First-principles data

| Formula | Space group | Case | Functional | Remark | Result |
|---|---|---|---|---|---|
| Sn<sub>6</sub>Ru<sub>4</sub>Y (001) surface | #121 | 14.7 Å thick layer | r2SCAN | - | work function 4.73 eV |
| NaNb<sub>3</sub>O<sub>8</sub> (sodium triniobate) | #72 | - | PBEsol | - | calculated widest gap near the Fermi level 2.243 eV; calculated gap between filled and empty levels 2.243 eV |
| MAX-phase GaTa<sub>2</sub>C | - | substitutional Ag on the Ta site, site fraction 1/16 | r2SCAN+rVV10 | - | density of states within about 0.4 eV of the Fermi level 0.328 states/eV per atom |
| CoTi<sub>4</sub>Zr (110) surface | #123 | 4.2 Å thick layer | PBEsol | doubtful | largest spin moment on one atom 0.000 μB |
| Sn2S3Te | P3m1 | neutral Te vacancy, 24-atom cell, from the pure elements | SevenNet-0 (machine-learned potential) | doubtful: it includes the strain energy of another functional's geometry | defect formation energy -0.09 eV |
| Ni<sub>5</sub>Fe<sub>4</sub> (100) surface | #139 | 11.3 Å thick layer | r2SCAN | - | density of states within about 0.2 eV of the Fermi level 0.840 states/eV per atom; spin polarisation near the Fermi level -65.72 %; largest spin moment on one atom 3.219 μB |
| MnBa<sub>2</sub>S<sub>3</sub> | #62 | neutral Ba vacancy (10-fold site), periodic cell with 48 atoms | r2SCAN+rVV10 | not the ground state | calculated widest gap near the Fermi level 1.479 eV; calculated gap between filled and empty levels 0.000 eV |
| NiSi (nickel monosilicide) | #59 | substitutional Au on the Si site, site fraction 1/16 | PBEsol | - | substitution energy 1.36 eV |
| InAu<sub>2</sub>Lu<sub>2</sub> (100) surface | #127 | 11.6 Å thick layer | HISS | - | calculated band gap 0.00 eV |
| W3RuIr2 | P4/mmm | (110) surface, 7.8 Å film | r2SCAN | - | surface energy 3.60 J/m² |
| AuMnO<sub>3</sub> (100) surface | #11 | 17.8 Å thick layer | PBEsol | not the ground state | work function 5.74 eV |
| Rb<sub>2</sub>TiBr<sub>6</sub> (rubidium hexabromotitanate(IV)) | #225 | neutral Rb vacancy, periodic cell with 36 atoms | r2SCAN+D3(BJ)-ATM | doubtful | net spin moment of the cell 1 μB |
| Mo<sub>2</sub>W<sub>2</sub>S<sub>2</sub>Te<sub>5</sub>Se | #8 | - | HSE06+D3 | - | calculated band gap 1.34 eV |
| K2Mo3As3 | P-6m2 | neutral Mo interstitial, 32-atom cell | PBEsol | - | density of states within about 0.4 eV of the Fermi level 0.482 states/eV per atom |
| A15 Cr3Rh | Pm-3n | Y substituting for Cr, 1 in 24 | r2SCAN | doubtful | density of states within about 0.4 eV of the Fermi level 0.927 states/eV per atom; spin polarisation near the Fermi level 3.57 %; net spin moment of the cell 4.809 μB; largest spin moment on one atom 3.031 μB |
| IrTi<sub>4</sub>Zr (010) surface | #12 | 4.5 Å thick layer | HSE06 | doubtful: it includes the strain energy of another functional's geometry | surface energy 1.93 J/m² |